Computed values

We ran r²SCAN on a neutral La vacancy in Zn2Au2La (I4/mmm) (25-atom cell) and found that its density of states within about 0.4 eV of the Fermi level is 0.520 states/eV per atom. We ran HSE06 on a Hf atom occupying a Ti lattice site in Al2NiRu2Ti (P4mm) (1 in 4) and found that its substitution energy is 0.4 eV. We ran PBEsol on a neutral Ge vacancy (site 9 of 12) in SnGe12Si (R3m) (42-atom cell, from the pure elements) (remark: doubtful: it relaxed to a cell whose proportions differ from the given one's by over 8%) and found that its defect formation energy is 2.3 eV. When Ti4HfN4 (I4/m) is calculated with PBEsol, the energy of formation is -1.8 eV/atom.